Computed values

Task: estimate the PBE result for B1 HfN.
Answer: near-Fermi-level density of states (DOS, window half-width ≈ 0.2 eV) 0.304 states/eV per atom and mean Fermi velocity ⟨vF⟩ 10.90 10⁵ m/s

Task: estimate the PBEsol result for Ga2NP in P3m1.
Answer: near-Fermi-level density of states (DOS, window half-width ≈ 0.2 eV) 0.086 states/eV per atom

Q: What does PBE give for a (010)-oriented surface of Ta2VC3 (tantalum vanadium carbide) in Immm (4.4 Å thin film)?
A: The near-Fermi-level density of states (DOS, window half-width ≈ 0.2 eV) is 0.410 states/eV per atom.

Q: What does PBE give for hcp K(0001) (7.8 Å thin film)?
A: The near-Fermi-level density of states (DOS, window half-width ≈ 0.2 eV) is 0.768 states/eV per atom.

Task: estimate the PBE+D3(BJ) result for Ta2SnSe6 (tantalum tin selenide) in C2/m.
Answer: near-Fermi-level density of states (DOS, window half-width ≈ 0.2 eV) 0.335 states/eV per atom

Q: What does PBE give for MoP2 (molybdenum phosphide) in Cmc21?
A: The near-Fermi-level density of states (DOS, window half-width ≈ 0.2 eV) is 0.174 states/eV per atom.

Q: What does PBE+D3(BJ) give for a two-dimensional (2D) nanosheet of ReSSe in R3m (1L nanosheet)?
A: The near-Fermi-level density of states (DOS, window half-width ≈ 0.2 eV) is 0.568 states/eV per atom.

Q: What does PBE give for MgGaN (magnesium gallium nitride) in P4/nmm?
A: The near-Fermi-level density of states (DOS, window half-width ≈ 0.2 eV) is 0.084 states/eV per atom.

Task: estimate the PBE+D3(BJ) result for a two-dimensional (2D) nanosheet of TaMoS4 (tantalum molybdenum sulfide) in Pm (2-layer).
Answer: near-Fermi-level density of states (DOS, window half-width ≈ 0.2 eV) 0.464 states/eV per atom

Task: estimate the PBEsol result for a (11-20)-oriented surface of NbP (niobium phosphide) in P-6m2 (6.6 Å thin film).
Answer: near-Fermi-level density of states (DOS, window half-width ≈ 0.2 eV) 0.638 states/eV per atom

Q: What does PBE give for a (001)-oriented surface of Au-Ni-Sn compound Au2Ni3Sn2 in C2/m (5.0 Å thin film)?
A: The near-Fermi-level density of states (DOS, window half-width ≈ 0.2 eV) is 0.654 states/eV per atom.

Task: estimate the PBE result for AsPTa2(010) in Imm2 (5.1 Å thin film).
Answer: near-Fermi-level density of states (DOS, window half-width ≈ 0.2 eV) 0.824 states/eV per atom

Task: estimate the LDA result for the Mo-Fe-Ga compound MoFeGa in I4mm (remark: doubtful).
Answer: near-Fermi-level density of states (DOS, window half-width ≈ 0.2 eV) 0.730 states/eV per atom and mean Fermi velocity ⟨vF⟩ 3.017 10⁵ m/s

Q: What does r²SCAN+rVV10 give for a (10-10)-oriented surface of WMoSi2 (tungsten molybdenum silicide) in P-3m1 (10.7 Å thin film)?
A: The near-Fermi-level density of states (DOS, window half-width ≈ 0.2 eV) is 0.539 states/eV per atom.

Task: estimate the PBEsol result for a (11-20)-oriented surface of BaHfO2 (barium hafnium oxide) in R3m (3.7 Å thin film).
Answer: near-Fermi-level density of states (DOS, window half-width ≈ 0.2 eV) 0.532 states/eV per atom

Task: estimate the LDA result for a two-dimensional (2D) nanosheet of BeCSiTe in R3m (3-layer).
Answer: near-Fermi-level density of states (DOS, window half-width ≈ 0.2 eV) 0.179 states/eV per atom

Q: What does LDA give for β-tin Si(001) (8.6 Å thin film) (remark: doubtful)?
A: The near-Fermi-level density of states (DOS, window half-width ≈ 0.2 eV) is 0.526 states/eV per atom.

Q: What does PBE give for MnP-type PtSi(100) (5.7 Å thin film)?
A: The near-Fermi-level density of states (DOS, window half-width ≈ 0.2 eV) is 0.569 states/eV per atom.

Task: estimate the r²SCAN result for a (100)-oriented surface of permingeatite (Cu3SbSe4) (11.5 Å thin film).
Answer: near-Fermi-level density of states (DOS, window half-width ≈ 0.2 eV) 0.483 states/eV per atom

Task: estimate the PBE+D3(BJ) result for a (111)-oriented surface of blue gold (AuIn2) (7.5 Å thin film).
Answer: near-Fermi-level density of states (DOS, window half-width ≈ 0.2 eV) 0.433 states/eV per atom

Task: estimate the PBE result for a (100)-oriented surface of PtNiSi2 (platinum nickel silicide) in Pmn21 (3.5 Å thin film).
Answer: near-Fermi-level density of states (DOS, window half-width ≈ 0.2 eV) 0.630 states/eV per atom

Q: What does PBEsol give for L1₁-ordered CuPt(10-10) (3.9 Å thin film)?
A: The near-Fermi-level density of states (DOS, window half-width ≈ 0.2 eV) is 0.851 states/eV per atom.

Task: estimate the r²SCAN result for marcasite CrSb2 (remark: not the ground state).
Answer: near-Fermi-level density of states (DOS, window half-width ≈ 0.2 eV) 0.290 states/eV per atom, degree of spin polarisation around EF -33.49 % and largest local spin magnetic moment μ_spin 3.156 μB
In the lab, it shows an ordered moment of 1.94 μB (marcasite/loellingite type, for Cr, 4 K, neutron diffraction).

Task: estimate the PBEsol result for a (010)-oriented surface of Cu-Sc compound CuSc in Cmcm (19.8 Å thin film).
Answer: near-Fermi-level density of states (DOS, window half-width ≈ 0.2 eV) 0.893 states/eV per atom

Task: estimate the PBE result for the (001) surface of IrO2 in P42/mnm (7.9 Å film).
Answer: near-Fermi-level density of states (DOS, window half-width ≈ 0.2 eV) 0.865 states/eV per atom

Task: estimate the PBE result for the (001) surface of MoSi2-type Au2Al in I4/mmm (4.4 Å film) (remark: doubtful).
Answer: near-Fermi-level density of states (DOS, window half-width ≈ 0.2 eV) 0.368 states/eV per atom

Task: estimate the LDA+SOC result for a sheet of HfSeTe in P3m1 (3 layers).
Answer: near-Fermi-level density of states (DOS, window half-width ≈ 0.2 eV) 0.252 states/eV per atom

Q: What does PBE give for rutile VO2 in P42/mnm?
A: The near-Fermi-level density of states (DOS, window half-width ≈ 0.2 eV) is 0.515 states/eV per atom, the degree of spin polarisation around EF is 96.49 % and the largest local spin magnetic moment μ_spin is 0.839 μB.

Q: What does LDA give for the (110) surface of rock-salt YBi in Fm-3m (11.0 Å film)?
A: The near-Fermi-level density of states (DOS, window half-width ≈ 0.2 eV) is 0.340 states/eV per atom.

Task: estimate the LDA result for a (110)-oriented surface of Co-Cu-Al compound CoCuAl in F-43m (3.9 Å thin film).
Answer: near-Fermi-level density of states (DOS, window half-width ≈ 0.2 eV) 0.984 states/eV per atom, degree of spin polarisation around EF -46.39 % and largest local spin magnetic moment μ_spin 0.585 μB

Q: What does LDA give for BaFe2P2 (barium iron phosphide) in I4/mmm?
A: The near-Fermi-level density of states (DOS, window half-width ≈ 0.2 eV) is 0.495 states/eV per atom.

Task: estimate the PBEsol result for a two-dimensional (2D) nanosheet of 3R-NbS2 (2-layer).
Answer: near-Fermi-level density of states (DOS, window half-width ≈ 0.2 eV) 0.839 states/eV per atom